compound	space group	functional	result
CaFe2S4	I4/m	SevenNet-l3i5 (machine-learned potential)	lowest optical phonon at the zone centre (negative if imaginary) -77.86 cm⁻¹
RbKHgSe	I-4m2	PBEsol+D3(BJ)	volume 29.1 Å³/atom
YRuAl2	Cmcm	HSE	density of states within about 0.2 eV of the Fermi level 0.553 states/eV per atom
Ba4Bi2O	I4mm	WC	calculated band gap 0.57 eV